DFT results

Ru3Mo4 (I4/mmm), using the W3Mo4 cell parameters
functional: PBEsol
K0: 207 GPa

SrMgSn2Se4 (Cmmm), biaxial ε∥ = +3%, (100) plane
functional: PET-OMAD-S (machine-learned potential)
V/N: 26.5 Å³ per atom

FrKLaAgCl6 (F-43m)
functional: TM
electron effective mass m*: 0.45 m_0

CrSn2 (P6222), +0.75% biaxial strain in the (0001) plane
functional: PBEsol
a: 5.275 Å
length of lattice vector c: 7.396 Å
density ρ: 8.090 g/cm^3
mean NN distance: 2.886 Å
shortest Sn–neighbor distance in the first coordination shell: 2.886 Å
longest Sn bond length in the first coordination shell: 3.139 Å

C3H5Br5NNb (Pna21)
functional: r2SCAN+rVV10
formation energy per atom: -0.58 eV/atom

CaZnSi (P-6m2)
functional: HISS
DOS within ~0.2 eV of EF: 0.297 states/eV per atom
Fermi velocity averaged over the Fermi surface: 5.294 10⁵ m/s

ZrTi6C2N5 (Cm), -3% uniaxial deformation along [010]
functional: LDA
DOS within ~0.4 eV of EF: 0.331 states/eV per atom

calcium disulfide (Pa-3)
functional: vdW-DF-C09
lowest zone-center optical phonon frequency (negative if imaginary): 42.74 cm⁻¹

CrZn12 (Im-3)
functional: HSE06
remark: not the ground state
net magnetization: 0.30 μB per atom

germanium antimonide (R3m)
functional: optB88-vdW
V/N: 30.2 Å³ per atom

Sr2HfSnO6 (P4/mmm)
functional: HSE06
remark: doubtful: it includes the strain energy of another functional's geometry
formation energy per atom: -2.91 eV/atom

V5W2 (R-3m)
functional: PET-MAD-S 1.6 (machine-learned potential)
remark: without LO-TO splitting
ω_max(Γ): 251 cm⁻¹